Relaxed structures from a DFT study of Al on Si's site at the Si core of the 30° Shockley partial in SiC (F-43m)

They can include metastable forms and reference structures, such as a clean host or a free molecule. Learned potentials proposed many of the starting structures, and made any amorphous part.

The defect in the dipole's cell (AlC288Si287, charge +1), relaxed in r2SCAN:
576
Lattice="16.4965 -15.1155 0.7512 15.6266 15.1155 -0.6638 0 0 12.3218" pbc="T T T"
C 9.607 7.227 -0.269
Si 20.337 5.351 -0.158
C 20.321 7.227 -0.17
Si 11.403 7.852 -0.19
Si 22.091 7.861 -0.229
C 11.42 9.75 -0.175
Si 13.272 2.824 -0.085
Si 18.612 2.831 -0.064
C 13.223 4.71 -0.138
C 18.572 4.714 -0.116
Si 15.003 5.337 -0.117
C 14.986 7.224 -0.132
Si 16.766 7.851 -0.128
C 16.77 9.737 -0.108
Si 13.218 10.37 -0.115
Si 18.548 10.362 -0.126
C 18.568 12.247 -0.077
C 13.264 12.263 -0.053
Si 11.668 0.3 0.045
Si 16.934 0.31 0.045
C 16.852 2.196 -0.043
Si 15.067 12.897 -0.03
C 9.975 -0.363 0.117
C 15.175 -0.32 0.059
C 13.5 -2.835 0.169
Si 9.988 -2.252 0.229
Si 20.617 -2.199 0.197
C 22.515 -5.341 0.326
C 24.309 -2.769 0.347
Si 8.252 -4.814 0.364
Si 24.308 -4.693 0.396
C 8.273 -2.995 0.359
C 6.463 -5.392 0.45
Si 4.706 -2.234 0.543
Si 26.138 -2.183 0.633
C 4.735 -0.338 0.653
Si 3.049 0.318 0.736
C 31.679 -0.321 0.828
C 26.277 -0.278 0.895
Si 29.929 0.321 0.874
C 3.237 2.209 0.908
Si 5.059 2.819 0.972
Si 26.522 2.901 1.125
C 5.098 4.712 1.058
C 26.544 4.768 1.162
Si 6.904 5.315 1.192
Si 8.707 7.867 1.245
C 7.368 -0.502 1.257
C 8.786 2.144 1.319
C 24.745 2.353 1.259
C 10.525 4.7 1.332
Si 22.988 5.401 1.295
C 22.981 7.262 1.299
Si 10.566 2.808 1.388
Si 21.262 2.852 1.42
C 15.903 4.711 1.433
C 21.233 4.732 1.376
Si 12.313 5.333 1.384
Si 17.676 5.34 1.424
C 12.303 7.225 1.364
C 17.657 7.224 1.409
Si 14.092 7.851 1.404
Si 19.431 7.852 1.381
C 14.104 9.742 1.425
C 19.43 9.731 1.397
Si 15.892 10.369 1.441
C 23.076 -0.311 1.534
C 14.181 2.195 1.481
C 19.512 2.205 1.485
Si 15.95 2.825 1.484
C 15.933 12.26 1.498
Si 17.721 12.894 1.489
C 12.526 -0.325 1.625
C 17.836 -0.32 1.605
Si 9.001 0.268 1.572
Si 14.281 0.31 1.592
Si 19.583 0.32 1.582
Si 24.712 0.534 1.589
C 14.4 -12.901 1.677
Si 16.188 -12.27 1.661
C 16.231 -10.381 1.725
Si 18.019 -9.755 1.74
Si 16.217 -4.72 1.742
C 16.17 -2.835 1.696
Si 12.609 -2.209 1.71
Si 17.936 -2.206 1.696
Si 12.691 -9.732 1.772
C 12.69 -7.855 1.794
C 18.031 -7.865 1.765
Si 14.465 -7.23 1.764
Si 19.818 -7.242 1.803
C 14.444 -5.347 1.754
C 19.808 -5.349 1.787
Si 10.887 -4.732 1.815
Si 21.594 -4.719 1.837
C 10.855 -2.852 1.781
C 21.552 -2.827 1.778
Si 7.359 -2.303 1.839
Si 23.326 -2.167 1.803
C 23.415 -7.889 1.923
Si 9.135 -7.242 1.895
C 9.124 -5.377 1.908
C 25.218 -5.333 1.969
Si 5.575 -4.763 2.006
C 5.589 -2.893 2.034
Si 27.023 -4.729 2.104
Si 5.797 0.273 2.11
C 27.061 -2.828 2.169
Si 28.883 -2.216 2.244
C 2.19 -0.326 2.268
Si 0.446 0.316 2.312
C 29.025 -0.32 2.387
Si 27.299 0.335 2.464
C 5.989 2.153 2.503
C 27.379 2.229 2.63
Si 25.662 5.392 2.726
Si 7.817 2.742 2.782
Si 23.887 2.957 2.83
C 7.813 4.662 2.769
C 23.877 4.804 2.819
Si 9.606 5.317 2.844
C 9.608 7.227 2.811
C 13.219 4.707 2.943
Si 20.339 5.354 2.922
C 14.986 7.224 2.948
C 20.323 7.233 2.912
Si 11.403 7.851 2.889
Si 22.092 7.872 2.854
C 11.42 9.75 2.904
C 11.483 2.183 2.971
C 16.857 2.198 3.039
C 22.165 2.229 2.962
Si 13.265 2.819 2.998
Si 18.616 2.834 3.016
C 18.574 4.716 2.966
Si 15.001 5.336 2.964
Si 16.767 7.852 2.953
C 16.776 9.741 2.972
Si 13.217 10.369 2.965
Si 18.558 10.368 2.954
C 13.26 12.264 3.029
C 18.599 12.259 3.002
C 15.193 -0.32 3.141
C 20.49 -0.311 3.15
Si 11.585 0.302 3.138
Si 16.944 0.313 3.129
Si 22.22 0.34 3.076
Si 15.061 12.897 3.051
C 17.061 -12.904 3.19
Si 13.534 -12.26 3.237
Si 18.859 -12.275 3.206
C 13.512 -2.839 3.249
Si 15.271 -2.205 3.224
C 9.791 -0.343 3.217
C 13.568 -10.373 3.295
C 18.906 -10.384 3.281
Si 20.702 -9.765 3.339
Si 15.349 -9.746 3.275
C 15.355 -7.86 3.3
Si 11.803 -7.231 3.346
Si 17.136 -7.234 3.302
C 11.786 -5.356 3.34
C 17.12 -5.346 3.291
Si 13.552 -4.721 3.295
Si 18.9 -4.721 3.31
C 18.854 -2.833 3.26
Si 9.944 -2.218 3.314
Si 20.627 -2.199 3.28
C 10.032 -7.863 3.407
C 20.721 -7.866 3.357
Si 22.516 -7.244 3.435
C 22.521 -5.332 3.405
C 24.33 -2.749 3.421
C 6.455 -5.372 3.534
Si 8.217 -4.733 3.451
Si 24.316 -4.684 3.472
C 8.179 -2.817 3.451
Si 4.768 -2.243 3.62
Si 26.18 -2.191 3.711
C 4.947 -0.35 3.71
Si 3.148 0.303 3.799
C 31.66 -0.323 3.912
C 26.429 -0.316 4.007
Si 29.919 0.321 3.959
Si 24.786 0.532 3.967
C 3.261 2.198 3.982
Si 5.074 2.808 4.045
C 5.104 4.708 4.131
Si 26.546 2.913 4.208
C 26.554 4.775 4.244
C 24.789 2.347 4.347
Si 6.906 5.315 4.269
Si 8.707 7.868 4.324
C 8.751 2.126 4.418
C 10.517 4.692 4.415
Si 22.992 5.396 4.377
C 12.301 7.222 4.444
C 22.983 7.258 4.378
Si 10.552 2.795 4.475
Si 21.265 2.856 4.499
C 15.903 4.711 4.513
C 21.235 4.733 4.456
Si 12.31 5.328 4.465
Si 17.675 5.341 4.504
C 17.656 7.224 4.49
Si 14.091 7.849 4.484
Si 19.429 7.851 4.462
C 14.104 9.741 4.504
C 19.427 9.729 4.482
Si 15.892 10.369 4.521
C 23.217 -0.269 4.65
C 14.183 2.195 4.558
C 19.518 2.206 4.566
Si 15.951 2.827 4.563
C 15.934 12.26 4.574
Si 17.723 12.896 4.562
Si 16.186 -12.267 4.741
C 12.533 -0.327 4.673
C 17.85 -0.317 4.692
Si 14.283 0.31 4.654
Si 19.601 0.324 4.669
C 14.399 -12.9 4.757
C 16.23 -10.378 4.806
Si 18.018 -9.75 4.82
C 18.033 -7.86 4.846
Si 14.468 -7.227 4.846
C 14.447 -5.344 4.837
Si 16.221 -4.718 4.824
C 10.856 -2.857 4.836
C 16.175 -2.832 4.779
Si 12.609 -2.211 4.777
Si 17.944 -2.203 4.779
Si 8.929 0.261 4.824
Si 12.699 -9.727 4.853
C 12.693 -7.851 4.876
Si 19.821 -7.236 4.884
C 19.816 -5.341 4.867
Si 10.889 -4.735 4.882
Si 21.604 -4.709 4.917
C 21.578 -2.81 4.857
Si 23.366 -2.152 4.889
C 23.416 -7.888 5.001
Si 9.136 -7.245 4.955
C 9.125 -5.381 4.953
C 25.218 -5.332 5.048
Si 5.572 -4.767 5.1
C 5.576 -2.9 5.147
Si 7.336 -2.296 5.101
Si 27.026 -4.737 5.187
C 27.066 -2.84 5.257
Si 28.887 -2.215 5.332
C 2.203 -0.324 5.313
Si 0.454 0.316 5.37
Si 5.721 0.29 5.364
C 29.029 -0.318 5.489
Si 27.303 0.344 5.538
C 5.956 2.177 5.601
C 7.34 -0.49 5.681
C 27.393 2.231 5.711
Si 25.663 5.397 5.805
Si 7.797 2.757 5.873
Si 23.897 2.924 5.89
C 7.807 4.671 5.851
C 23.888 4.78 5.898
Si 9.604 5.319 5.926
C 9.607 7.228 5.891
Si 22.09 7.862 5.935
C 11.5 2.185 6.05
C 22.171 2.238 6.042
C 13.222 4.711 6.023
C 18.572 4.715 6.045
Si 15.002 5.338 6.044
Si 20.337 5.351 6.003
C 14.985 7.225 6.029
C 20.321 7.227 5.992
Si 11.404 7.85 5.971
Si 16.765 7.851 6.034
C 11.422 9.746 5.986
Si 13.219 10.368 6.047
Si 18.547 10.363 6.036
Si 22.269 0.371 6.143
C 16.855 2.198 6.118
Si 13.271 2.825 6.076
Si 18.615 2.833 6.096
C 16.77 9.737 6.054
C 18.568 12.247 6.085
C 13.267 12.262 6.111
Si 15.07 12.897 6.133
C 15.178 -0.318 6.221
C 20.538 -0.305 6.229
Si 11.667 0.3 6.206
Si 16.938 0.313 6.208
C 17.064 -12.903 6.265
Si 13.544 -12.257 6.321
Si 18.863 -12.275 6.281
C 13.502 -2.834 6.33
C 18.868 -2.827 6.341
Si 15.266 -2.203 6.304
C 9.974 -0.363 6.278
C 13.572 -10.372 6.377
C 18.908 -10.384 6.355
Si 20.705 -9.769 6.415
Si 15.353 -9.744 6.357
C 15.358 -7.858 6.381
C 20.722 -7.869 6.437
Si 11.8 -7.226 6.427
Si 17.139 -7.232 6.383
C 11.777 -5.349 6.421
C 17.125 -5.343 6.372
Si 13.548 -4.718 6.376
Si 18.906 -4.717 6.391
Si 9.988 -2.251 6.39
Si 20.645 -2.195 6.36
C 10.025 -7.85 6.488
Si 22.516 -7.246 6.515
C 22.52 -5.334 6.486
Si 8.252 -4.814 6.526
C 8.273 -2.994 6.52
C 24.325 -2.762 6.507
C 6.462 -5.391 6.613
Si 24.314 -4.694 6.555
Si 4.706 -2.234 6.705
Si 26.16 -2.208 6.781
C 4.735 -0.338 6.815
Si 3.049 0.319 6.898
C 26.331 -0.304 7.02
C 31.687 -0.321 6.992
Si 29.94 0.323 7.035
C 3.237 2.21 7.069
Si 5.059 2.819 7.133
C 5.098 4.712 7.219
Si 26.558 2.907 7.28
C 26.549 4.768 7.321
C 7.368 -0.502 7.419
Si 24.778 0.517 7.381
C 24.784 2.311 7.427
Si 6.904 5.315 7.353
Si 8.707 7.866 7.406
C 8.785 2.144 7.48
Si 10.565 2.808 7.549
C 10.524 4.701 7.493
C 21.235 4.731 7.535
Si 12.313 5.333 7.546
Si 22.993 5.391 7.453
C 12.303 7.225 7.526
C 22.984 7.255 7.457
Si 19.43 7.852 7.542
C 14.18 2.195 7.64
C 19.517 2.205 7.642
Si 15.949 2.827 7.644
Si 21.264 2.855 7.585
C 15.902 4.711 7.593
Si 17.675 5.341 7.584
C 17.656 7.224 7.57
Si 14.091 7.851 7.566
C 14.104 9.742 7.587
C 19.429 9.732 7.558
Si 15.891 10.369 7.604
Si 9 0.268 7.733
Si 19.606 0.323 7.744
C 15.932 12.259 7.661
Si 17.721 12.894 7.652
C 14.406 -12.898 7.84
Si 16.192 -12.269 7.823
C 12.525 -0.325 7.785
C 17.853 -0.317 7.76
C 23.213 -0.281 7.78
Si 14.279 0.31 7.751
C 16.233 -10.379 7.887
Si 18.021 -9.753 7.901
Si 12.698 -9.73 7.933
C 18.034 -7.862 7.926
Si 14.467 -7.228 7.925
C 14.447 -5.345 7.914
C 19.816 -5.343 7.949
Si 16.221 -4.718 7.903
C 10.855 -2.852 7.942
C 16.176 -2.832 7.855
C 21.578 -2.813 7.943
Si 12.609 -2.209 7.87
Si 17.945 -2.203 7.856
C 12.692 -7.853 7.954
Si 19.822 -7.238 7.965
Si 10.887 -4.732 7.976
Si 21.603 -4.714 8
Si 7.358 -2.303 8
Si 23.369 -2.182 7.991
C 23.414 -7.889 8.084
Si 9.135 -7.244 8.055
C 9.124 -5.379 8.068
C 25.217 -5.334 8.131
Si 5.575 -4.762 8.168
C 5.589 -2.892 8.195
Si 27.023 -4.734 8.265
C 27.06 -2.835 8.328
Si 5.797 0.273 8.272
Si 28.88 -2.215 8.405
C 2.19 -0.326 8.431
C 29.016 -0.315 8.539
Si 0.446 0.316 8.476
Si 27.293 0.354 8.635
C 5.989 2.153 8.664
C 27.384 2.24 8.795
Si 7.817 2.742 8.943
C 7.813 4.662 8.93
Si 25.664 5.388 8.889
Si 23.878 2.928 9.012
C 23.883 4.783 8.968
Si 9.606 5.317 9.005
C 9.607 7.226 8.973
Si 22.093 7.87 9.012
C 11.483 2.183 9.132
C 22.155 2.227 9.125
C 13.219 4.707 9.104
C 18.573 4.716 9.124
Si 15.001 5.336 9.125
Si 20.338 5.354 9.082
C 14.986 7.224 9.109
C 20.322 7.232 9.071
Si 11.402 7.852 9.052
Si 16.767 7.852 9.114
C 16.776 9.741 9.134
C 11.417 9.753 9.068
Si 13.214 10.371 9.127
Si 18.557 10.367 9.115
C 16.855 2.198 9.196
Si 13.265 2.819 9.158
Si 18.614 2.834 9.175
C 13.254 12.266 9.191
C 18.6 12.258 9.163
Si 15.056 12.897 9.213
C 15.193 -0.32 9.296
C 20.504 -0.311 9.301
Si 11.584 0.302 9.298
Si 16.944 0.312 9.283
Si 22.235 0.351 9.284
C 17.061 -12.904 9.353
Si 13.54 -12.255 9.402
Si 18.858 -12.275 9.368
C 18.905 -10.385 9.442
Si 15.351 -9.745 9.437
C 13.511 -2.84 9.409
C 18.857 -2.833 9.42
Si 15.271 -2.205 9.383
Si 20.631 -2.201 9.444
C 9.791 -0.343 9.378
C 13.57 -10.37 9.457
Si 20.702 -9.766 9.5
C 15.355 -7.858 9.461
C 20.72 -7.869 9.519
Si 11.803 -7.232 9.508
Si 17.137 -7.234 9.463
C 11.785 -5.356 9.501
C 17.121 -5.346 9.452
Si 13.552 -4.721 9.455
Si 18.901 -4.722 9.472
Si 9.944 -2.219 9.475
C 10.032 -7.866 9.566
Si 22.514 -7.247 9.597
C 22.518 -5.337 9.568
Si 8.217 -4.734 9.612
Si 24.313 -4.693 9.64
C 8.179 -2.818 9.611
C 24.323 -2.765 9.597
C 6.455 -5.373 9.693
Si 4.768 -2.243 9.781
Si 26.17 -2.191 9.866
C 4.947 -0.35 9.872
Si 3.148 0.303 9.961
C 26.401 -0.327 10.096
C 31.649 -0.322 10.074
Si 29.906 0.322 10.12
C 3.261 2.197 10.143
Si 5.074 2.808 10.207
C 5.104 4.706 10.292
Si 26.528 2.918 10.374
C 26.555 4.781 10.406
Si 6.906 5.314 10.43
C 24.768 2.392 10.515
Si 22.991 5.391 10.535
C 22.983 7.255 10.532
Si 8.706 7.866 10.487
Al 24.761 0.499 10.574
C 8.751 2.126 10.579
Si 10.552 2.794 10.636
C 10.517 4.692 10.576
C 21.232 4.732 10.614
Si 12.309 5.328 10.626
C 12.301 7.223 10.605
Si 14.09 7.85 10.645
Si 19.43 7.851 10.623
C 19.427 9.729 10.642
C 14.183 2.194 10.718
C 19.508 2.204 10.722
Si 15.951 2.825 10.723
Si 21.256 2.854 10.668
C 15.903 4.71 10.673
Si 17.675 5.34 10.664
C 17.656 7.223 10.65
C 14.104 9.742 10.665
Si 15.892 10.369 10.681
C 15.933 12.26 10.734
Si 17.722 12.895 10.722
C 12.533 -0.328 10.832
C 17.837 -0.32 10.841
C 23.088 -0.325 10.847
Si 14.283 0.309 10.813
Si 19.585 0.318 10.825
C 14.395 -12.9 10.922
Si 16.184 -12.269 10.904
C 16.171 -2.835 10.938
Si 12.609 -2.212 10.937
Si 17.937 -2.206 10.937
C 16.228 -10.38 10.968
Si 18.016 -9.753 10.982
Si 12.697 -9.726 11.016
C 18.029 -7.864 11.007
C 12.693 -7.85 11.038
Si 14.467 -7.227 11.007
Si 19.817 -7.243 11.045
C 19.807 -5.352 11.029
C 14.446 -5.345 10.997
Si 10.888 -4.736 11.043
Si 16.218 -4.719 10.985
C 10.856 -2.857 10.997
C 21.553 -2.836 11.023
Si 8.93 0.261 10.985
Si 9.135 -7.247 11.115
C 9.125 -5.383 11.113
Si 21.592 -4.723 11.081
Si 23.33 -2.171 11.064
C 23.415 -7.89 11.163
C 25.215 -5.336 11.213
Si 5.572 -4.768 11.26
C 5.577 -2.901 11.308
Si 7.337 -2.296 11.261
Si 27.019 -4.729 11.352
C 27.051 -2.83 11.424
Si 28.872 -2.215 11.494
C 2.199 -0.324 11.474
Si 0.449 0.316 11.53
Si 5.722 0.29 11.525
C 28.999 -0.317 11.648
Si 27.263 0.345 11.711
C 7.341 -0.49 11.842
C 5.957 2.177 11.763
C 27.376 2.234 11.875
Si 7.798 2.757 12.034
C 7.807 4.67 12.012
Si 25.655 5.397 11.969
Si 23.874 2.936 12.065
C 23.873 4.797 12.062
Si 9.604 5.319 12.087
C 11.5 2.185 12.211
C 22.148 2.225 12.2
Si 22.202 0.335 12.322
C 17.062 -12.905 12.427
Si 18.862 -12.277 12.442
C 20.468 -0.312 12.384
Si 13.53 -12.26 12.483
C 13.567 -10.374 12.539
C 18.906 -10.386 12.517
Si 15.348 -9.747 12.518
C 15.354 -7.861 12.542
Si 17.135 -7.236 12.544
C 17.118 -5.349 12.533
Si 13.546 -4.719 12.537
C 18.848 -2.837 12.5
Si 15.264 -2.205 12.464
Si 20.703 -9.771 12.576
C 20.72 -7.873 12.598
C 10.022 -7.848 12.649
Si 11.798 -7.227 12.589
C 11.776 -5.349 12.583
Si 18.897 -4.725 12.552
Si 22.514 -7.249 12.677
